* tetragonal RbK2Mn2F7 (I4/mmm), (001) biaxial strain, ε = +1%: PBE (remark: not the ground state) lattice constant a 4.321 angstrom, cell length c 21.74 angstrom, ρ 3.326 g/cm3, nearest-neighbor distance averaged over all atoms 2.281 angstrom, shortest K–X distance (X in the first shell) 2.610 angstrom, longest K–neighbour distance in the first coordination sphere 3.063 angstrom